tetragonal CsAuH₃ (cesium gold hydride) (space group I4/mmm, no. 139) by PET-MAD-S 1.6 (machine-learned potential) => shear modulus (Hill average) 10.15 GPa, Young's modulus (Hill average) 25.12 GPa, elastic constant C11 32.08 GPa, elastic constant C12 3.98 GPa, elastic constant C13 9.83 GPa, elastic constant C33 32.89 GPa
TiRuIrAl (space group F-43m), (110) surface, 10.7 Å film by DFT (r2SCAN) => surface energy 2.84 J/m²